[r²SCAN with HSE06 band edges] ZrO₂/crystalline V₃WN₄ interface, interfacial oxygen 4.5 nm⁻² (remark: a learned potential made the glass; doubtful): p-type Schottky barrier = 3.032 eV
[r²SCAN with HSE06 band edges] ZrO₂/crystalline TaW interface, interfacial oxygen 4.5 nm⁻² (remark: a learned potential made the glass; doubtful): p-type Schottky barrier = 3.802 eV
[r²SCAN with HSE06 band edges] ZrO₂/crystalline W₃MoC₄ interface (remark: a learned potential made the glass; doubtful): p-type Schottky barrier = 3.816 eV
[r²SCAN with HSE06 band edges] HfO₂/crystalline Zr₃WN₄ interface, interfacial oxygen 7 nm⁻² (remark: a learned potential made the glass; doubtful): p-type Schottky barrier = 3.397 eV
[r²SCAN with HSE06 band edges] ZrO₂/crystalline Ag₃Ta interface, interfacial oxygen 7 nm⁻² (remark: a learned potential made the glass; doubtful): p-type Schottky barrier = 3.037 eV
[r²SCAN with hybrid band edges] amorphous Sc0.6Ge0.4O1.7 on 4H-SiC (remark: a learned potential made the glass): valence band discontinuity ΔEv (positive if higher in 4H-SiC) = 2.313 eV
[r²SCAN with HSE06 band edges] crystalline Rh on amorphous ZrO2 with 2 O/nm² between them (remark: a learned potential made the glass; doubtful): p-type Schottky barrier = 2.874 eV
[r²SCAN+rVV10 with HSE06 band edges] P-6m2 MoP(10-10) on I-43d Bi4Si3O12(100) (remark: this method failed a lab check: a barrier's change between two metals on one substrate): p-type Schottky barrier = 2.86 eV
[r²SCAN+rVV10 with HSE06 band edges] TiC(100)/single-layer PbI₂ (remark: this method failed a lab check: a barrier's change between two contacts, against spectra): p-type Schottky barrier = 2.262 eV
[r²SCAN with hybrid band edges] HfₓSn₁₋ₓO₂ (x = 0.7) deposited on 4H-SiC (remark: a learned potential made the glass): valence band discontinuity ΔEv (positive if higher in 4H-SiC) = 1.957 eV
[r²SCAN with HSE06 band edges] largely disordered Pb3Ti on amorphous ZrO2 (remark: a learned potential made the glass; doubtful): p-type Schottky barrier = 4.06 eV
[r²SCAN with hybrid band edges] amorphous Ti0.8Si0.2O2 on 4H-SiC (remark: a learned potential made the glass): valence band discontinuity ΔEv (positive if higher in 4H-SiC) = 2.123 eV
[r²SCAN with HSE06 band edges] Al₂O₃/largely disordered Ni₃Sr interface, interfacial oxygen 7 nm⁻² (remark: a learned potential made the glass; doubtful): p-type Schottky barrier = 4.668 eV
[r²SCAN with hybrid band edges] Al₀.₇La₀.₃O₁.₅ deposited on GaN (remark: a learned potential made the glass): valence band discontinuity ΔEv (positive if higher in GaN) = 0.891 eV
[r²SCAN+rVV10 with HSE06 band edges] MoSi₂(101) [I4/mmm] on Bi₂Se₃(0001) [R3̄m] (remark: this method failed a lab check: a barrier's change between two metals on one substrate): p-type Schottky barrier = 0.87 eV
[r²SCAN with HSE06 band edges] ZrO₂/crystalline TaTl interface (remark: a learned potential made the glass; doubtful): p-type Schottky barrier = 3.977 eV